Calculated properties

According to r²SCAN+rVV10, PtAsS$_4$ (C2/m, monoclinic) has an electrons per atom (filled shells, Pt 5d) of 8.2, a band centre from the Fermi level (filled shells, Pt 5d) of -5.07 eV, an electrons per atom (filled shells, As 4s) of 1.8, a band centre from the Fermi level (filled shells, As 4s) of -11.41 eV, an electrons per atom (filled shells, As 4p) of 2.6 and an electrons per atom (filled shells, S 3p) of 4.4.

According to r2SCAN, Ba3O2(AsO4) (Cmc21) has an electrons per atom (filled shells, O 2p) of 5.1 and a band centre from the valence band top (filled shells, O 2p) of -2.02 eV.

According to r²SCAN+rVV10, Sr$_3$YTe$_4$ (Cmmm, orthorhombic) has an electrons per atom (filled shells, Y 4d) of 2.1, an electrons per atom (filled shells, Te 5s) of 1.8, a band centre from the Fermi level (filled shells, Te 5s) of -12.30 eV, an electrons per atom (filled shells, Te 5p) of 5.2 and a band centre from the Fermi level (filled shells, Te 5p) of -3.89 eV.

According to r2SCAN, Ra$_4$CmIr$_3$O$_{12}$ (C2/m, monoclinic) has an electrons per atom (filled shells, O 2p) of 5.0 and a band centre from the Fermi level (filled shells, O 2p) of -3.91 eV.

At the r2SCAN level, Ni$_6$Zn$_2$Ge (P$\bar{6}$2m, hexagonal) shows an electrons per atom (filled shells, Ge 4p) of 3.1 and a band centre from the Fermi level (filled shells, Ge 4p) of -5.02 eV.

According to r2SCAN, Tm$_2$Te$_4$SO$_{14}$ (P$\bar{1}$, triclinic) has an electrons per atom (filled shells, S 3p) of 1.2, a band centre from the valence band top (filled shells, S 3p) of -6.30 eV, an electrons per atom (filled shells, O 2p) of 5.0 and a band centre from the valence band top (filled shells, O 2p) of -2.64 eV.

At the r2SCAN level, AuSb$_2$Se (C2/m, monoclinic) shows an electrons per atom (filled shells, Au 5d) of 9.6, a band centre from the Fermi level (filled shells, Au 5d) of -5.26 eV, an electrons per atom (filled shells, Sb 5s) of 1.9, a band centre from the Fermi level (filled shells, Sb 5s) of -9.16 eV, an electrons per atom (filled shells, Sb 5p) of 3.1 and a band centre from the Fermi level (filled shells, Sb 5p) of -3.51 eV.

At the r2SCAN level, VW$_2$Ir$_3$ (Pmmm, orthorhombic) shows an electrons per atom (filled shells, V 3d) of 3.8, a band centre from the Fermi level (filled shells, V 3d) of -1.95 eV, an electrons per atom (filled shells, W 5d) of 4.9, a band centre from the Fermi level (filled shells, W 5d) of -3.26 eV, an electrons per atom (filled shells, Ir 5d) of 7.9 and a band centre from the Fermi level (filled shells, Ir 5d) of -3.61 eV.

At the r2SCAN level, Sc$_3$CuGa$_3$ (C2/m, monoclinic) shows an electrons per atom (filled shells, Ga 4p) of 2.7 and a band centre from the Fermi level (filled shells, Ga 4p) of -2.32 eV.

According to r2SCAN, Rb3Eu(BO3)2 (Pnnm) has an electrons per atom (filled shells, B 2p) of 1.1, a band centre from the valence band top (filled shells, B 2p) of -4.10 eV, an electrons per atom (filled shells, O 2p) of 5.0 and a band centre from the valence band top (filled shells, O 2p) of -2.50 eV.

According to r²SCAN+U, K$_2$NiMo$_2$O$_8$ (Cmce, orthorhombic) has an electrons per atom (filled shells, K 3p) of 6.0, a band centre from the valence band top (filled shells, K 3p) of -11.49 eV, an electrons per atom (filled shells, Ni 3d) of 8.1, a band centre from the valence band top (filled shells, Ni 3d) of -2.06 eV, an electrons per atom (filled shells, Mo 4d) of 3.4 and a band centre from the valence band top (filled shells, Mo 4d) of -3.77 eV.

At the r²SCAN+rVV10 level, SrZnAsBr (R-3m) shows an electrons per atom (filled shells, Br 4p) of 5.7 and a band centre from the valence band top (filled shells, Br 4p) of -3.29 eV.

According to r²SCAN+rVV10, Pb$_2$InI$_5$ (I4/mcm, tetragonal) has an electrons per atom (filled shells, Pb 6s) of 2.0, a band centre from the valence band top (filled shells, Pb 6s) of -7.19 eV, an electrons per atom (filled shells, Pb 6p) of 1.6, an electrons per atom (filled shells, In 5s) of 2.0, a band centre from the valence band top (filled shells, In 5s) of -2.48 eV and an electrons per atom (filled shells, In 5p) of 0.9.

At the r2SCAN level, La$_3$Rh$_4$Si$_4$ (Immm, orthorhombic) shows an electrons per atom (filled shells, La 5d) of 2.1, a band centre from the Fermi level (filled shells, La 5d) of -2.70 eV, an electrons per atom (filled shells, La 4f) of 0.2, a band centre from the Fermi level (filled shells, La 4f) of -1.88 eV, an electrons per atom (filled shells, Rh 4d) of 8.4 and a band centre from the Fermi level (filled shells, Rh 4d) of -2.90 eV.

At the r²SCAN+rVV10 level, SrZnSbI (R$\bar{3}$m, rhombohedral) shows an electrons per atom (filled shells, I 5p) of 5.7 and a band centre from the valence band top (filled shells, I 5p) of -2.94 eV.

At the r2SCAN level, Ti$_2$Ga$_3$Al$_4$ (C2/m, monoclinic) shows an electrons per atom (filled shells, Al 3p) of 2.1 and a band centre from the Fermi level (filled shells, Al 3p) of -3.84 eV.

According to r2SCAN, Y$_3$RhZn$_2$ (Cmmm, orthorhombic) has an electrons per atom (filled shells, Y 4d) of 2.3, a band centre from the Fermi level (filled shells, Y 4d) of -1.94 eV, an electrons per atom (filled shells, Rh 4d) of 8.4, a band centre from the Fermi level (filled shells, Rh 4d) of -2.41 eV, an electrons per atom (filled shells, Zn 3d) of 9.9 and a band centre from the Fermi level (filled shells, Zn 3d) of -7.27 eV.

At the r2SCAN level, PbSnTeO$_6$ (P$\bar{3}$1c, trigonal) shows an electrons per atom (filled shells, O 2p) of 5.0 and a band centre from the valence band top (filled shells, O 2p) of -3.02 eV.

At the r2SCAN level, Na3Ca2ZrO6 (C2/m) shows an electrons per atom (filled shells, Zr 4d) of 1.8, a band centre from the Fermi level (filled shells, Zr 4d) of -2.18 eV, an electrons per atom (filled shells, O 2p) of 5.1 and a band centre from the Fermi level (filled shells, O 2p) of -1.18 eV.

At the r2SCAN level, Ti6AuIn (Pm-3) shows an electrons per atom (filled shells, Ti 3d) of 3.0, a band centre from the Fermi level (filled shells, Ti 3d) of -1.10 eV, an electrons per atom (filled shells, Au 5d) of 9.4, a band centre from the Fermi level (filled shells, Au 5d) of -5.41 eV, an electrons per atom (filled shells, In 5s) of 1.2 and a band centre from the Fermi level (filled shells, In 5s) of -6.47 eV.

According to r2SCAN, AgAu$_2$Al$_2$ (P$\bar{1}$, triclinic) has an electrons per atom (filled shells, Ag 4d) of 9.8, a band centre from the Fermi level (filled shells, Ag 4d) of -5.52 eV, an electrons per atom (filled shells, Au 5d) of 9.6, a band centre from the Fermi level (filled shells, Au 5d) of -5.67 eV, an electrons per atom (filled shells, Al 3p) of 2.5 and a band centre from the Fermi level (filled shells, Al 3p) of -4.44 eV.

According to r²SCAN+rVV10, Cs$_3$In$_2$I$_7$ (I4/mmm, tetragonal) has an electrons per atom (filled shells, Cs 5p) of 6.0, a band centre from the Fermi level (filled shells, Cs 5p) of -9.09 eV, an electrons per atom (filled shells, In 5s) of 1.4, a band centre from the Fermi level (filled shells, In 5s) of -4.85 eV, an electrons per atom (filled shells, In 5p) of 1.5 and an electrons per atom (filled shells, I 5p) of 5.4.

According to r²SCAN+rVV10, C10H7N3S2 (P21/m) has an electrons per atom (filled shells, C 2p) of 2.7, a band centre from the valence band top (filled shells, C 2p) of -5.15 eV, an electrons per atom (filled shells, H 1s) of 0.7, a band centre from the valence band top (filled shells, H 1s) of -5.66 eV, an electrons per atom (filled shells, N 2p) of 3.4 and a band centre from the valence band top (filled shells, N 2p) of -3.55 eV.

At the r2SCAN level, SrAg$_6$In$_6$ (Immm, orthorhombic) shows an electrons per atom (filled shells, Ag 4d) of 9.8, a band centre from the Fermi level (filled shells, Ag 4d) of -5.22 eV, an electrons per atom (filled shells, In 5s) of 1.3, a band centre from the Fermi level (filled shells, In 5s) of -5.48 eV, an electrons per atom (filled shells, In 5p) of 2.3 and a band centre from the Fermi level (filled shells, In 5p) of -3.08 eV.